Simulation summary

Crystal, Space group, System, Functional, Remark, E_form [eV]
MgVSiO5, Cc, "neutral Mg vacancy, 32-atom cell, from the pure elements", HSE, doubtful: it includes the strain energy of another functional's geometry, 6.28
CrSi2, "Fddd, #70", "neutral missing chromium atom, 36-atom cell, Si-rich", HSE, doubtful: it includes the strain energy of another functional's geometry, 2.45
FrKCl2, "R-3m, #166", "neutral potassium self-interstitial, 28-atom cell, from the pure elements", DFT-LDA, doubtful: it includes the strain energy of another functional's geometry, 1.06
Rh3CuAl2, P4/mmm, "neutral Cu-on-Rh antisite (8-fold site), 24-atom cell, from the pure elements", vdW-DF-cx, doubtful: it includes the strain energy of another functional's geometry, 0.38
Hf2Zr2TaS10, "P-3m1, #164", "neutral missing sulfur atom (site 1 of 5), 45-atom cell, from the pure elements", rVV10, -, 3.59
InMn2GaO6, "R3, #146", "neutral missing indium atom, 40-atom cell, from the pure elements", GGA-PBEsol, -, 2.05
Rb3LaCl6, R-3, "neutral Rb vacancy (site 1 of 2), 30-atom cell, from the pure elements", MACE-MPA-0+D3(BJ) (machine-learned potential), -, 3.78
PdAg2F6, "P-31m, #162", "neutral palladium-on-silver antisite defect, 27-atom cell, from the pure elements", SevenNet-0 (machine-learned potential), -, 0.76
W3MoS3Te5, P1, "neutral S vacancy (site 3 of 3), 24-atom cell, from the pure elements", vdW-DF-cx, doubtful: it includes the strain energy of another functional's geometry, 4.50
YRh4Ga2Al, "R-3m, #166", "neutral aluminum-on-rhodium antisite defect (14-fold site), 32-atom cell, from the pure elements", HSE, doubtful: it includes the strain energy of another functional's geometry, 2.01
MgInBi, "F-43m, #216", "neutral indium self-interstitial, 24-atom cell, from the pure elements", HSE, doubtful: it includes the strain energy of another functional's geometry, 0.94
LaCo2BP, I4mm, "neutral Co vacancy, 25-atom cell, from the pure elements", SevenNet-0 (machine-learned potential), -, 1.80
SnGeBi2Te5, "R3m, #160", "neutral missing germanium atom, 36-atom cell, from the pure elements", rVV10, -, 1.49
La8Ir3PdAu4, "R-3m, #166", "neutral palladium-on-gold antisite defect (site 1 of 2), 32-atom cell, from the pure elements", r²SCAN, -, 0.17
LiEuPSe4, "Ama2, #40", "neutral lithium-on-phosphorus antisite defect, 28-atom cell, from the pure elements", r²SCAN, -, 0.05
Nb2RhAl3, P63/mmc, "neutral Rh vacancy, 36-atom cell, from the pure elements", GGA-PBEsol, -, 3.06
Ba2MgZn3Ga4, "P-4m2, #115", "neutral missing gallium atom (site 1 of 3), 30-atom cell, from the pure elements", DFT-LDA, doubtful: it includes the strain energy of another functional's geometry, 1.38
SrCaHgP2, "Cmc21, #36", "neutral mercury-on-calcium antisite defect, 30-atom cell, from the pure elements", r²SCAN, -, 3.44
ZrTaV2Ge2, "P4mm, #99", "neutral tantalum-on-vanadium antisite defect, 24-atom cell, from the pure elements", r²SCAN+SOC, -, 0.37
Ca2NiTe4O10Cl2, "P-1, #2", "neutral missing oxygen atom (site 5 of 5), 38-atom cell, from the pure elements", r²SCAN, -, 3.42
Ba2ScPd4Sn3, "P-4m2, #115", "neutral scandium-on-tin antisite defect (5-fold site), 30-atom cell, from the pure elements", HSE, doubtful: it includes the strain energy of another functional's geometry, 0.49
TeSe2, "C2, #5", "neutral tellurium-on-selenium antisite defect, 24-atom cell, Te-rich", DFT-LDA, doubtful: it includes the strain energy of another functional's geometry, -0.04
Zr4InTe8, "R-3m, #166", "neutral missing tellurium atom (3-fold site), 26-atom cell, from the pure elements", GGA-PBEsol, -, 2.83
Ti3Nb2CN4, "I4mm, #107", "neutral missing nitrogen atom (site 2 of 4), 50-atom cell, from the pure elements", GGA-PBEsol, -, 2.70
TaIr, P4/mmm, "neutral Ta-on-Ir antisite, 32-atom cell, Ta-rich", PET-MAD-S 1.6 (machine-learned potential), -, 1.00
Cs2AsBr5, "I4mm, #107", "neutral missing bromine atom (site 1 of 2), 32-atom cell, from the pure elements", mBEEF, doubtful: it includes the strain energy of another functional's geometry, 1.56
Y3GaSi3, Imm2, "neutral Si vacancy (9-fold site), 35-atom cell, from the pure elements", GGA-PBEsol, -, 2.22
NiSi2, I4/mmm, "neutral Ni-on-Si antisite, under -0.75% of biaxial strain in the (001) plane, 24-atom cell, Ni-rich", PET-OMat-S (machine-learned potential), -, -0.95
In3Ga3AlAs7, "P1, #1", "neutral aluminum-on-arsenic antisite defect (site 5 of 7), 28-atom cell, from the pure elements", HSE, doubtful: it includes the strain energy of another functional's geometry, 3.01
YRuPdSi2, "I-4m2, #119", "neutral yttrium-on-ruthenium antisite defect, 25-atom cell, from the pure elements", HSE, doubtful: it includes the strain energy of another functional's geometry, 1.81
BaAg2GeSeTe3, P1, "neutral Ag vacancy (site 1 of 2), 32-atom cell, from the pure elements", DFT-LDA, doubtful: it includes the strain energy of another functional's geometry, 0.53
Cs2TaOCl5, I4mm, "neutral Cl vacancy (site 2 of 2), 36-atom cell, from the pure elements", GGA-PBEsol, -, 2.78